Simulation summary

Q: What does rev-vdW-DF2 give for Ta(CH3O)2 on Si-terminated TaSi2(10-12)?
A: The shortest interfacial Ta–Si bond, adsorbate Ta to surface Si is 2.56 Å, the shortest Ta(adsorbate)–Ta(surface) bond length is 3.15 Å, the shortest interfacial O–Si bond, adsorbate O to surface Si is 1.78 Å, the longest Ta–O bond in the adsorbed species is 2.25 Å and the longest C–O bond in the adsorbed species is 1.45 Å.

Task: estimate the r2SCAN+rVV10 result for Ta(NtBu)(NEt2)3 adsorbed on bare C54-TiSi2(001) (non-dissociative adsorption, θ = 0.64 nm⁻²) (remark: partly dissociated, with a bond stretched by over 18%; the thin slab distorts; the surface is metastable, as it has a lower form; at best metastable, as a reacted form is lower in r2SCAN+rVV10; a bond of the surface opens).
Answer: closest bonding distance of adsorbate Ta to surface Si 2.78 Å, closest bonding distance of adsorbate C to surface Ti 2.69 Å, closest bonding distance of adsorbate H to surface Ti 2.15 Å, closest bonding distance of adsorbate N to surface Ti 2.09 Å, maximum change in Ta–N bond length upon adsorption 0.403 Å and maximum change in C–N bond length upon adsorption 0.028 Å